With HSE06 on r²SCAN geometries, we obtain for an In atom (bonded to 4 O and 1 H; to 5 O without the defect; 1.83 Å from the defect) at an O vacancy holding one H (charge +1; as H on metal; the missing O was bonded to 3 In and 1 Zn; nearest metals Zn at 1.9 Å, In at 2.0 Å, In at 2.4 Å, In at 2.4 Å and Ga at 3.5 Å) in amorphous InGaZnO₄ (a-InGaZnO₄) (remark: such values missed their lab check, which had only other elements; a learned potential made the glass) a quadrupole coupling C_Q of ¹¹⁵In of 93 MHz.